First-principles data

1. Sn2ZnO3 (Pmn21), neutral O vacancy (next to 2 Sn and 1 Zn), 24-atom cell, from the pure elements: rVV10 defect formation energy 3.43 eV
2. MgLaPd2Zn (I-4m2), neutral Mg-on-Zn antisite, 25-atom supercell, referenced to the pure elements: PBEsol defect formation energy 0.07 eV
3. Cd4ZnSTe4 (Cm), neutral Zn-on-Cd antisite (site 2 of 4), 30-atom supercell, referenced to the pure elements: SevenNet-l3i5 (machine-learned potential) defect formation energy -0.01 eV
4. Fe6Al2B (P-62m), neutral Fe-on-Al antisite, 27-atom supercell, referenced to the pure elements: MACE-MPA-0 (machine-learned potential) defect formation energy 0.98 eV
5. Nb5Ga2Sb (I4/mcm), neutral interstitial Nb, 32-atom supercell, referenced to the pure elements: r²SCAN defect formation energy 4.94 eV
6. InGa4AlSb6 (Pm), neutral Ga vacancy (site 2 of 4), 24-atom supercell, referenced to the pure elements: MACE-MPA-0 (machine-learned potential) defect formation energy 1.45 eV
7. Ag3CuIn8 (P422), neutral In vacancy, 24-atom supercell, referenced to the pure elements: r²SCAN+SOC (remark: doubtful: it includes the strain energy of another functional's geometry) defect formation energy 0.66 eV
8. Ra2LuMoO6 (Fm-3m), neutral Lu vacancy, 40-atom supercell, referenced to the pure elements: PET-MAD-S 1.6 (machine-learned potential) defect formation energy 4.45 eV
9. RuCuZn2 (C2/m), neutral Zn-on-Cu antisite, 36-atom cell, from the pure elements: BEEF-vdW (remark: doubtful: it includes the strain energy of another functional's geometry) defect formation energy 0.23 eV
10. Sc6IrSb2 (P31m), neutral Sc vacancy (12-fold site), 27-atom supercell, referenced to the pure elements: MACE-MPA-0 (machine-learned potential) defect formation energy 1.82 eV
11. Ti2Mn2Ir2AlGe (P-4m2), neutral Ti vacancy (site 2 of 2), 32-atom supercell, referenced to the pure elements: r²SCAN defect formation energy 0.13 eV
12. Sn4Ge3 (P1), neutral interstitial Li atom, 28-atom cell, Ge-rich growth conditions: r²SCAN defect formation energy -0.31 eV
13. Sr6Mg2N (Fm-3m), neutral Sr-on-Mg antisite, 36-atom supercell, referenced to the pure elements: PET-OMat-S (machine-learned potential) defect formation energy 0.62 eV
14. Ba5LaO6 (C2/m), neutral interstitial He atom, 36-atom supercell, referenced to the pure elements: SevenNet-l3i5 (machine-learned potential) defect formation energy -0.16 eV
15. Ca2Pt4AgGa3 (P-4m2), neutral Pt vacancy (site 3 of 3), 40-atom supercell, referenced to the pure elements: r²SCAN+SOC (remark: doubtful: it includes the strain energy of another functional's geometry) defect formation energy 1.11 eV
16. MgCdZn2O4 (I-42m), neutral Cd vacancy, 32-atom cell, from the pure elements: PBEsol (remark: doubtful: the cell, or its vacuum, may be too small for this result) defect formation energy 4.60 eV
17. Zr5ZnSb3 (P6_3/mcm), neutral Zr-on-Zn antisite, 36-atom supercell, referenced to the pure elements: rMS-RPBEl (remark: doubtful: it includes the strain energy of another functional's geometry) defect formation energy 2.76 eV
18. BiInSb2Te6 (P1), neutral Te vacancy (site 6 of 6), 30-atom supercell, referenced to the pure elements: TM (remark: doubtful: it includes the strain energy of another functional's geometry) defect formation energy 1.78 eV
19. Ba2TiRuO6 (Fm-3m), neutral Ru-on-Ti antisite, 40-atom cell, from the pure elements: PBEsol defect formation energy 7.11 eV
20. GaAl6As7 (I-4m2), neutral interstitial Li atom, 28-atom supercell, referenced to the pure elements: LDA (remark: doubtful: it includes the strain energy of another functional's geometry) defect formation energy 0.16 eV
21. CaMg11Pd (P-1), neutral interstitial He atom, 26-atom supercell, referenced to the pure elements: GAM (remark: doubtful: it includes the strain energy of another functional's geometry) defect formation energy 1.58 eV
22. Mg2Rh3In (Cmmm), neutral Mg-on-Rh antisite (next to 4 In and 4 Mg), 54-atom supercell, referenced to the pure elements: OFR2 (remark: doubtful: it includes the strain energy of another functional's geometry) defect formation energy 0.28 eV
23. Sc2FeS4 (I4_1/amd), neutral interstitial Li atom, 28-atom supercell, referenced to the pure elements: PET-OMat-S (machine-learned potential) defect formation energy -1.53 eV
24. Cd3Hg3Zn2Se8 (Cmm2), neutral Zn vacancy (site 1 of 2), 32-atom supercell, referenced to the pure elements: r²SCAN+D3(BJ) (remark: doubtful: it includes the strain energy of another functional's geometry) defect formation energy 3.41 eV
25. ScInAl6N8 (P3m1), neutral N vacancy (site 6 of 8), 64-atom supercell, referenced to the pure elements: HSE06 (remark: doubtful: it includes the strain energy of another functional's geometry) defect formation energy 5.65 eV
26. Ru3Co5Si8 (R3), neutral Ru-on-Co antisite (next to 7 Si), 32-atom supercell, referenced to the pure elements: PBEsol defect formation energy 0.13 eV
27. Rh8Pt3 (C2/m), neutral Rh vacancy (site 2 of 4), 33-atom cell, Rh-rich growth conditions: SevenNet-0 (machine-learned potential) defect formation energy 1.13 eV
28. Pd5Ag2Te (I4mm), neutral Ag-on-Pd antisite (12-fold site), 32-atom supercell, referenced to the pure elements: PBEsol defect formation energy 0.33 eV
29. theta-Al2Cu, neutral Al vacancy, 24-atom cell, Al-rich growth conditions: PET-MAD-S 1.6 (machine-learned potential) defect formation energy 1.39 eV
30. Co2PdNi (I-4m2), neutral Pd vacancy, 32-atom supercell, referenced to the pure elements: PBEsol defect formation energy 1.99 eV
31. Ta3VN4 (P-6m2), neutral Ta vacancy (site 2 of 2), 32-atom supercell, referenced to the pure elements: PBEsol defect formation energy 4.00 eV
32. Mg3Y3AuCu2 (P31m), neutral Au-on-Cu antisite, 27-atom supercell, referenced to the pure elements: MACE-MPA-0 (machine-learned potential) defect formation energy -1.44 eV